crystal; space group; case; theory; remark; result
2H-WS2; P63/mmc, No. 194; carbon substitutional on sulfur adjacent to a molybdenum substitutional on tungsten, 2H polytype, at the measured lattice, charge 0, atom: Mo with 1 C at 2.02 Å and 5 S at 2.41 to 2.43 Å, part of the defect; PBEsol ΔSCF on r2SCAN geometries; such values missed their lab check, which had only other elements; Mo 3d core-level shift with respect to Mo_W in the 0 charge state -0.17 eV
amorphous HfO2/monolayer MoS2 stack; -; "Mo atom (bonded to 5 S at 2.35 to 2.40 Å; 2.4 Å from the defect's centre; 3.0 Å into the monolayer MoS2 from the other interface) at an S vacancy (charge -1; spin moment 1 μB; 1.5 Å into the monolayer MoS2 from the interface) in a stack"; PBEsol ΔSCF on HSE06+D3(BJ) geometries; "atoms' shifts narrowly missed their lab check; one small model of the interface; the mean of any spin-split line"; Mo 3d binding energy shift with respect to the same atom without the defect -0.82 eV
amorphous Al2O3 between Mo(110) electrodes with 6.2 more O per nm²; -; "Mo atom (bonded to 1 O at 2.13 Å, 1 B at 2.17 Å and 8 Mo at 2.46 to 3.01 Å; bonded to the added B; 0.3 Å into the electrode from the electrode's outer plane) at interstitial B (1.2 Å outside the electrode's outer plane) in a stack"; LAK ΔSCF on r2SCAN geometries; "atoms' shifts narrowly missed their lab check; one small model of the interface; the stack has a lower, rebuilt form; includes a wider rearrangement of the stack; atoms move off their sites"; Mo 3d binding energy shift with respect to the same atom without the defect -0.53 eV
2H-MoS2; P63/mmc; Ta on Mo's site next to interstitial H, 2H polytype, at the measured lattice, charge 0, atom: Mo with 1 H at 1.83 Å and 6 S at 2.39 to 2.44 Å, 1.8 Å from the defect; HSE06 ΔSCF on r2SCAN geometries; such values missed their lab check, which had only other elements; Mo 3d XPS chemical shift relative to the defect-free host 0.34 eV
2H-WSe2; -; chlorine substitutional on selenium adjacent to a molybdenum substitutional on tungsten, 2H polytype, at the measured lattice, charge +1, atom: Mo with 1 Cl at 2.47 Å and 5 Se at 2.52 to 2.53 Å, part of the defect; HSE06 ΔSCF on r2SCAN geometries; such values missed their lab check, which had only other elements; Mo 3d core-level shift with respect to Mo_W in the 0 charge state 0.62 eV